Crystal & Space group & Case & Functional & Remark & Defect pairing energy (negative when pairing is favourable) [eV] \\
\hline
Sn₂Pt₂SbS₇ & Pm, monoclinic & intermediate pair configuration & PBE+D3(BJ) & doubtful & -0.167 \\
Si₆BiGe₅ & P1, triclinic & intermediate pair configuration & GGA-PBE & doubtful: it includes the strain energy of another functional's geometry & -0.184 \\
InGa₇As₇Se & P1, triclinic & closely spaced impurity pair & r²SCAN & doubtful: it includes the strain energy of another functional's geometry & 0.084 \\
Hf₂Sn₆PS₁₅ & C2/m, monoclinic & intermediate pair configuration & SevenNet-l3i5+D3(BJ) (machine-learned potential) & - & 0.016 \\